First-principles data

## the reaction Si2H6* + F* → SiH3SiH2* + HF* on Si-terminated hexagonal MoSi2(10-11)
harmonic transition-state theory on rev-vdW-DF2 results
remark: this method missed its lab check on barriers
log10 of the forward rate coefficient in s⁻¹ per surface site at 200 °C, for unit coverages of the reactants: -4.2
log10 of the forward rate coefficient in s⁻¹ per surface site at 300 °C, for unit coverages of the reactants: -1.4
log10 of the forward rate coefficient in s⁻¹ per surface site at 400 °C, for unit coverages of the reactants: 0.6

## reaction Ru(chd)(CO)3* → Ru(CO)3* + chd* on Ru(0001) precovered with 7.5 NH per nm², 1.59 nm² cell, chd: 1,3-cyclohexadiene
harmonic transition-state theory on r2SCAN+rVV10//rev-vdW-DF2 results
remark: the same calculation in rev-vdW-DF2 missed its lab check on clean surfaces' barriers; only an estimate, as no saddle converged; may be too fast, as any rise to the separated fragments isn't counted
log10 of the forward rate constant in s⁻¹ at 200 °C: -6.6
log10 of the forward rate constant in s⁻¹ at 300 °C: -2.7
log10 of the forward rate constant in s⁻¹ at 400 °C: 0.0
log10 of the reactive sticking probability at 300 °C, assuming no blocking by the layer: 0.0

## dissociation step c-CH(O)CHCHCHCH(ad) → c-C5H5(ad) + O(ad) on iridium (211)
harmonic transition-state theory on r2SCAN+rVV10//rev-vdW-DF2 results
remark: the same calculation in rev-vdW-DF2 missed its lab check on barriers
log10 of the forward rate constant in s⁻¹ at 200 °C: 0.8
log10 of the forward rate constant in s⁻¹ at 300 °C: 3.0
log10 of the forward rate constant in s⁻¹ at 400 °C: 4.5
300 °C reverse rate constant per site at unit coverages, log10(k/s⁻¹): -6.1

## the reaction CH3N(C)CH2CNCH2* → CH3N(C)CH2CNCH* + H* on Ni(111)
harmonic transition-state theory on r2SCAN+rVV10//rev-vdW-DF2 results
remark: the same calculation in rev-vdW-DF2 missed its lab check on barriers
log10 of the forward rate constant in s⁻¹ at 200 °C: 10.1
log10 of the forward rate constant in s⁻¹ at 300 °C: 10.7
log10 of the forward rate constant in s⁻¹ at 400 °C: 11.2
300 °C reverse rate constant per site at unit coverages, log10(k/s⁻¹): 8.0

## reaction Cu(C2H4)* → Cu* + C2H4* on Al-terminated θ-CuAl2(001)
harmonic transition-state theory on rev-vdW-DF2 results
remark: this method missed its lab check on barriers
log10 of the forward rate constant in s⁻¹ at 200 °C: 10.2
log10 of the forward rate constant in s⁻¹ at 300 °C: 10.4
log10 of the forward rate constant in s⁻¹ at 400 °C: 10.6

## the reaction MoO(Cp)* → MoO* + (Cp)* on Mo(110)
harmonic transition-state theory on rev-vdW-DF2 results
remark: this method missed its lab check on barriers
log10 of the forward rate constant in s⁻¹ at 200 °C: 4.1
log10 of the forward rate constant in s⁻¹ at 300 °C: 5.7
log10 of the forward rate constant in s⁻¹ at 400 °C: 6.8
300 °C reverse rate constant per site at unit coverages, log10(k/s⁻¹): 8.4

## the reaction Mo(NH)Cl2* + H* → Mo(NH)Cl* + HCl* on Mo/N-terminated β-Mo2N(001)
harmonic transition-state theory on r2SCAN+rVV10//rev-vdW-DF2 results
remark: the same calculation in rev-vdW-DF2 missed its lab check on barriers; the saddle is only one stage's, and another may be higher; DFT didn't follow the whole path
log10 of the forward rate coefficient in s⁻¹ per surface site at 200 °C, for unit coverages of the reactants: -14.6
log10 of the forward rate coefficient in s⁻¹ per surface site at 300 °C, for unit coverages of the reactants: -9.8
log10 of the forward rate coefficient in s⁻¹ per surface site at 400 °C, for unit coverages of the reactants: -6.4
300 °C reverse rate constant per site at unit coverages, log10(k/s⁻¹): 4.9

## loss of one Cl atom from adsorbed MoO2Cl2 to the surface, forming MoO2Cl* and Cl*, on Si-terminated Mo3Si(110)
harmonic transition-state theory on rev-vdW-DF2 results
remark: this method missed its lab check on barriers; it probably has a faster way to split
log10 of the forward rate constant in s⁻¹ at 200 °C: 9.6
log10 of the forward rate constant in s⁻¹ at 300 °C: 10.2
log10 of the forward rate constant in s⁻¹ at 400 °C: 10.6
300 °C reverse rate constant per site at unit coverages, log10(k/s⁻¹): 8.3
common logarithm of the reaction probability per molecule striking the surface from the gas at 300 °C: 0.0

## loss of one F atom from adsorbed AlClF to the surface, forming AlCl* and F*, on Al-terminated Al3Ti(110)
harmonic transition-state theory on optB88-vdW//rev-vdW-DF2 results
remark: the same calculation in rev-vdW-DF2 missed its lab check on barriers
log10 of the forward rate constant in s⁻¹ at 200 °C: 6.9
log10 of the forward rate constant in s⁻¹ at 300 °C: 8.0
log10 of the forward rate constant in s⁻¹ at 400 °C: 8.8
300 °C reverse rate constant per site at unit coverages, log10(k/s⁻¹): 12.0

## the reaction CHC* → CH* + C* on Co/Si-terminated CoSi2(110)
harmonic transition-state theory on optB88-vdW//rev-vdW-DF2 results
remark: the same calculation in rev-vdW-DF2 missed its lab check on barriers
log10 of the forward rate constant in s⁻¹ at 200 °C: -3.6
log10 of the forward rate constant in s⁻¹ at 300 °C: -0.7
log10 of the forward rate constant in s⁻¹ at 400 °C: 1.3
300 °C reverse rate constant per site at unit coverages, log10(k/s⁻¹): 0.9

## surface dissociation step CHOH* + * → COH* + H* on Co/Si-terminated CoSi(100)
harmonic transition-state theory on optB88-vdW//rev-vdW-DF2 results
remark: the same calculation in rev-vdW-DF2 missed its lab check on barriers
log10 of the forward rate constant in s⁻¹ at 200 °C: 6.0
log10 of the forward rate constant in s⁻¹ at 300 °C: 7.3
log10 of the forward rate constant in s⁻¹ at 400 °C: 8.1
300 °C reverse rate constant per site at unit coverages, log10(k/s⁻¹): 10.6

## SiBr2I2(a) → SiBrI2(a) + Br(a) on the Si-terminated (112) face of the tetragonal polymorph of WSi2
harmonic transition-state theory on optB88-vdW//rev-vdW-DF2 results
remark: the same calculation in rev-vdW-DF2 missed its lab check on barriers; an adsorbate has partly split; a pose with a barely broken bond is lower
log10 of the forward rate constant in s⁻¹ at 200 °C: 10.7
log10 of the forward rate constant in s⁻¹ at 300 °C: 11.0
log10 of the forward rate constant in s⁻¹ at 400 °C: 11.2

## TiSi2(131) surface step SiBrI2(ad) → SiI2(ad) + Br(ad) (Strukturbericht C54, Si/Ti-terminated, cell edges a < b < c)
harmonic transition-state theory on rev-vdW-DF2 results
remark: this method missed its lab check on barriers
log10 of the forward rate constant in s⁻¹ at 200 °C: 10.9
log10 of the forward rate constant in s⁻¹ at 300 °C: 11.1
log10 of the forward rate constant in s⁻¹ at 400 °C: 11.3
300 °C reverse rate constant per site at unit coverages, log10(k/s⁻¹): 7.7

## the reaction CH3CH* → CH2CH* + H* on Pt(111)
harmonic transition-state theory on RPBE//rev-vdW-DF2 results
log10 of the forward rate constant in s⁻¹ at 200 °C: 6.0
log10 of the forward rate constant in s⁻¹ at 300 °C: 7.2
log10 of the forward rate constant in s⁻¹ at 400 °C: 8.1
300 °C reverse rate constant per site at unit coverages, log10(k/s⁻¹): 6.3

## dissociation of adsorbed CH3N into adsorbed CH2N and H on Rh(111)
harmonic transition-state theory on RPBE//rev-vdW-DF2 results
log10 of the forward rate constant in s⁻¹ at 200 °C: 2.5
log10 of the forward rate constant in s⁻¹ at 300 °C: 4.3
log10 of the forward rate constant in s⁻¹ at 400 °C: 5.6
300 °C reverse rate constant per site at unit coverages, log10(k/s⁻¹): 6.6

## reaction Ni(tmeda)Cl* → NiCl* + tmeda* on Ni-terminated δ-Ni2Si(100) (axes b < a < c), tmeda: tetramethylethylenediamine
harmonic transition-state theory on r2SCAN+rVV10//rev-vdW-DF2 results
remark: the same calculation in rev-vdW-DF2 missed its lab check on barriers; the barrier may be far too high, as the path may not begin at the reactant's lowest pose
log10 of the forward rate constant in s⁻¹ at 200 °C: 7.3
log10 of the forward rate constant in s⁻¹ at 300 °C: 8.3
log10 of the forward rate constant in s⁻¹ at 400 °C: 9.0
300 °C reverse rate constant per site at unit coverages, log10(k/s⁻¹): 4.4

## reaction Si3H8* + F* → SiH3SiH2SiH2* + HF* on Si-terminated TaSi2(10-12)
harmonic transition-state theory on optB88-vdW//rev-vdW-DF2 results
remark: the same calculation in rev-vdW-DF2 missed its lab check on barriers; a lower path, on which other bonds change too, may exist; only an estimate, as no saddle converged
log10 of the forward rate coefficient in s⁻¹ per surface site at 200 °C, for unit coverages of the reactants: -5.9
log10 of the forward rate coefficient in s⁻¹ per surface site at 300 °C, for unit coverages of the reactants: -2.5
log10 of the forward rate coefficient in s⁻¹ per surface site at 400 °C, for unit coverages of the reactants: -0.1
300 °C reverse rate constant per site at unit coverages, log10(k/s⁻¹): 1.9

## elementary step CHC* → CH* + C* on the silicon-terminated (011) surface of PtSi (indexed with b < a < c)
harmonic transition-state theory on rev-vdW-DF2 results
remark: this method missed its lab check on barriers; the surface itself rearranges; only an estimate, as no saddle converged
log10 of the forward rate constant in s⁻¹ at 200 °C: -16.4
log10 of the forward rate constant in s⁻¹ at 300 °C: -11.6
log10 of the forward rate constant in s⁻¹ at 400 °C: -8.2
300 °C reverse rate constant per site at unit coverages, log10(k/s⁻¹): 6.4

## dissociation of adsorbed BBr3 into adsorbed BBr2 and Br on W(110)
harmonic transition-state theory on r2SCAN+rVV10//rev-vdW-DF2 results
remark: the same calculation in rev-vdW-DF2 missed its lab check on barriers; the saddle is mainly another motion than the bond's breaking
log10 of the forward rate constant in s⁻¹ at 200 °C: 11.4
log10 of the forward rate constant in s⁻¹ at 300 °C: 11.6
log10 of the forward rate constant in s⁻¹ at 400 °C: 11.7
300 °C reverse rate constant per site at unit coverages, log10(k/s⁻¹): -16.9
common logarithm of the reaction probability per molecule striking the surface from the gas at 300 °C: 0.0

## step AlCl* + H* ⟶ HCl* + Al* on the mixed Al/Rh-terminated RhAl(110) slab
harmonic transition-state theory on rev-vdW-DF2 results
remark: this method missed its lab check on barriers; no saddle, and the path may rise further
log10 of the forward rate coefficient in s⁻¹ per surface site at 200 °C, for unit coverages of the reactants: -10.3
log10 of the forward rate coefficient in s⁻¹ per surface site at 300 °C, for unit coverages of the reactants: -6.1
log10 of the forward rate coefficient in s⁻¹ per surface site at 400 °C, for unit coverages of the reactants: -3.2
300 °C reverse rate constant per site at unit coverages, log10(k/s⁻¹): 12.8

## reaction Rh(CH2CHCH)* → Rh* + CH2CHCH* on Si-terminated MnP-type RhSi(011) (axes b < a < c)
harmonic transition-state theory on RPBE//rev-vdW-DF2 results
remark: DFT didn't follow the whole path
log10 of the forward rate constant in s⁻¹ at 200 °C: 9.8
log10 of the forward rate constant in s⁻¹ at 300 °C: 10.3
log10 of the forward rate constant in s⁻¹ at 400 °C: 10.7
300 °C reverse rate constant per site at unit coverages, log10(k/s⁻¹): 11.7

## reaction Ni(iPr-dad)* → Ni(CH3CH(CH3)NCHCHNC(CH3)CH3)* + H* on Ni/Si-terminated NiSi(111), iPr-dad: 1,4-diisopropyl-1,4-diazabutadiene
harmonic transition-state theory on RPBE//rev-vdW-DF2 results
remark: the barrier may be far too high, as the path may not begin at the reactant's lowest pose
log10 of the forward rate constant in s⁻¹ at 200 °C: 4.1
log10 of the forward rate constant in s⁻¹ at 300 °C: 5.7
log10 of the forward rate constant in s⁻¹ at 400 °C: 6.7
300 °C reverse rate constant per site at unit coverages, log10(k/s⁻¹): 7.0

## the reaction Ni(tmeda)Cl2* + Al(C2H5)2* → Ni(tmeda)Cl* + Al(C2H5)2Cl* on Al/Ni-terminated NiAl(110), tmeda: tetramethylethylenediamine
harmonic transition-state theory on optB88-vdW//rev-vdW-DF2 results
remark: the same calculation in rev-vdW-DF2 missed its lab check on barriers; further bonds break past the saddle
log10 of the forward rate coefficient in s⁻¹ per surface site at 200 °C, for unit coverages of the reactants: 10.8
log10 of the forward rate coefficient in s⁻¹ per surface site at 300 °C, for unit coverages of the reactants: 11.0
log10 of the forward rate coefficient in s⁻¹ per surface site at 400 °C, for unit coverages of the reactants: 11.2
300 °C reverse rate constant per site at unit coverages, log10(k/s⁻¹): 2.0

## surface reaction Ta(HBr)(NH)Br3* → Ta(NH)Br3* + HBr* on the N termination of ε-phase TaN(10-11)
harmonic transition-state theory on RPBE//rev-vdW-DF2 results
log10 of the forward rate constant in s⁻¹ at 200 °C: 13.0
log10 of the forward rate constant in s⁻¹ at 300 °C: 13.1
log10 of the forward rate constant in s⁻¹ at 400 °C: 13.1
300 °C reverse rate constant per site at unit coverages, log10(k/s⁻¹): 5.5